First-principles data

Compound & Case & Theory & Remark & Binding energy offset of the aluminum 2p3/2 photoemission peak from the substrate's own peak [eV] & Initial-state contribution to the substrate-referenced aluminum 2p3/2 binding-energy shift [eV] & Final-state contribution to the Al 2p3/2 core-level shift relative to the substrate peak [eV] \\
\hline
clean α-Al$_2$O$_3$(0001) & surface Al atom (bonded to 3 O, and to C of the adsorbate; 0.4 Å above the adsorbate-free surface's top heavy atom) beside intact adsorbed ZrCp(NMe2)3, θ = 0.73 nm⁻² & r2SCAN ΔSCF on r2SCAN+rVV10 geometries & its lab check passed, but had no case like this; partly dissociated, with a bond stretched by over 18%; at best metastable, as a reacted form is lower & -0.43 & -0.37 & -0.06 \\